Simulation summary

HSE06 on r2SCAN geometries run on a-GaZnO (Ga:Zn = 1:2), Zn atom (bonded to 3 O and 1 H; to 4 O without the defect; 1.68 Å from the defect) at interstitial H (charge -1; as H on metal; nearest metals Zn at 1.6 Å, Zn at 1.7 Å, Zn at 2.9 Å, Zn at 3.1 Å and Ga at 3.2 Å) (remark: such values missed their lab check; a learned potential made the glass; usually not the lowest form at this charge) finished: quadrupole coupling C_Q of ⁶⁷Zn = -15.2 MHz
r2SCAN with semicore states run on a-In–Ga–Zn–O with cation ratio In:Ga:Zn = 1:3:6, Zn atom (bonded to 4 O at 1.95 to 1.98 Å), quenched sample no. 5, free of defects (remark: such values missed their lab check; a learned potential made the glass) finished: quadrupole coupling C_Q of ⁶⁷Zn = 11.5 MHz